Simulation summary

## aqueous scission of the silicon–nitrogen bond in SiF3-N(CH3)2 (a molecular model for SiCN) by HF in the presence of H3O⁺, associative route in 1 M pre-associated etchant with 3 extra explicit solvent waters
PBE0-D3(BJ)/SMD//B3LYP-D4 results
remark: this method missed its lab check
Gibbs energy of the product complex relative to the separated reactants (25 °C): -113.8 kJ/mol

## tin silicate model compound Si(OH)3-OSn(OH)3 undergoing Si–O cleavage by HF in aqueous medium, associative pathway, 3 additional explicit waters, etchant concentration 1 mol/L
ωB97M-V/SMD//B3LYP-D4 results
remark: this method missed its lab check; includes the metal's uptake of water; the metal may hold too few waters; forms with a further bridge, which can be much lower, were left out
Gibbs energy of the product complex relative to the separated reactants (25 °C): -43.8 kJ/mol

## neutral aqueous hydrolysis of Si(OSiH3)(OH)2–OH (a cluster mimicking SiO2) at the Si–O bond, extra explicit H2O: 3, medium: pure water, mechanism: associative
ωB97M-V/SMD//B3LYP-D4 results
remark: this method missed its lab check
Gibbs energy of the product complex relative to the separated reactants (25 °C): 10.5 kJ/mol

## aqueous cleavage of the Zn-O bond of Zn(OH)(H2O)2-OIn(OH)2(H2O) (a cluster model of an oxide of In, Ga, Zn or Sn, such as IGZO or ITO) by H2O2 (keeping its O-O bond), 3 additional explicit water molecules, 1 M etchant, pathway in which the metal first binds the incoming group
r2SCAN-D4/SMD//B3LYP-D4 results
remark: this method missed its lab check; includes the metal's uptake of water; the metal may hold too few waters; forms with a further bridge, which can be much lower, were left out
Gibbs energy of the product complex relative to the separated reactants (25 °C): -15.9 kJ/mol

## acidic Al–O hydrolysis (cluster: Al(OH)F(H2O)-OAl(OH)2(H2O), model for: Al2O3, etchant: aq. H3O⁺), 3 extra explicit H2O, [etchant] = 1 M, hydrolysis pathway
LC-ωPBE-D3(BJ)/SMD//B3LYP-D4 results
remark: this method missed its lab check; includes the metal's uptake of water; the metal may hold too few waters; forms with a further bridge, which can be much lower, were left out
Gibbs energy of the product complex relative to the separated reactants (25 °C): -36.2 kJ/mol

## cleavage of the Si–Si bond in the Si cluster model SiH(SiH3)2-SiH3 by aqueous OH⁻, no further explicit waters, etchant at 1 mol/L, associative path
ωB97M-V/C-PCM//B3LYP-D4 results
remark: this method missed its lab check; with so few waters the separated reactants lie too high, so the etchant seems too reactive
Gibbs energy of the product complex relative to the separated reactants (25 °C): -99.5 kJ/mol

## the aqueous cleavage of the Ga-O bond of GaF2(H2O)-OGa(OH)2(H2O) (a cluster model of Ga2O3) by HF2⁻, 3 further explicit waters, etchant at 1 mol/L, a path on which the metal first binds the new group
ωB97M-V/C-PCM//B3LYP-D4 results
remark: this method missed its lab check; includes the metal's uptake of water; the metal may hold too few waters; forms with a further bridge, which can be much lower, were left out
Gibbs energy of the product complex relative to the separated reactants (25 °C): -53.1 kJ/mol

## the aqueous cleavage of the Si-Si bond of Si(OH)3-SiH2F (a cluster model of silicon) by water, 3 further explicit waters, in pure water, associative path
DLPNO-CCSD(T)/CBS//B3LYP-D4 plus ωB97M-V/SMD solvation results
remark: this method missed its lab check
Gibbs energy of the product complex relative to the separated reactants (25 °C): -104.2 kJ/mol